Calculated properties

At the r2SCAN+rVV10 level, neptunium-237 Mössbauer spectra of NpLiK$_{2}$Se$_{4}$ (P2/m) shows an isomer shift against NpAl2 (Np) of -12 mm/s.

At the r2SCAN meta-GGA level, the 237Np Mössbauer spectrum of CoNpF6 (R-3m) shows an isomer shift against NpAl2 (Np) of -4 mm/s.